DFT results

hexagonal 4H-SiC with Al at a doping level of 10^19.9 cm⁻³ (growth conditions: 2000 °C, anion share 1) by HSE06 with charged-cell correction → acceptor level above the valence band maximum 0.213 eV
CdS27Zn26 (F-43m, cubic) by DFT-r2SCAN → ρ_calc 4.17 g/cm³, energy relative to competing phases 4 meV/atom, cohesive energy (E_coh) 3.18 eV atom⁻¹
NiAs-type ScTe (P63/mmc), (10-10) surface by r2SCAN+rVV10 → surface formation energy 0.81 J/m^2
1:1:1 Br/N/OH-terminated Si(111) surface (ε = +2.5%) by our DFT code (LDA) (remark: counted from the hydrogen-terminated face) → change in surface stress (Δf) 4.89 N/m
CsLi2F3 (Cmc21) by DFT-r2SCAN → E_ST(h⁺) 1.50 eV, single-particle level of the hole polaron measured from the VBM 4.49 eV
Te3I (P4/nmm) by rev-vdW-DF2 → ΔE_f 0.08 eV atom⁻¹
α-O4SrU by DFT-PBEsol → computed smallest direct band-gap energy E_g,dir 2.32 eV
AuErH (R-3m, rhombohedral), face: (0 0 1) by r2SCAN, with faces that a learned potential relaxed and DFT didn't → formation energy of a 5 nm nanoparticle from MLIP-relaxed slabs (no DFT relaxation) -0.556 eV atom⁻¹
Ag3Al3O16P4 (P-1, triclinic) by DFT-r2SCAN → ΔE_f -2.28 eV atom⁻¹
InO3Sc (R-3, rhombohedral) by DFT-r2SCAN → ρ_calc 5.65 g/cm³, cohesive energy (E_coh) 5.81 eV atom⁻¹
GaSb with 12% AlSb, doped with 10^18.5 cm⁻³ Zn, grown at 700 °C with anion share 1 by VASP (PBEsol with hybrid band edges) (remark: in holes, at the solubility limit) → log10 of the doping limit in cm⁻³ 20.44
Al4CaCo2Si3 (P-3m1, trigonal) by DFT-r2SCAN → ρ_calc 3.51 g/cm³, energy relative to competing phases 45 meV/atom, cohesive energy (E_coh) 4.37 eV atom⁻¹, density of states at the Fermi level 0.29 per eV per atom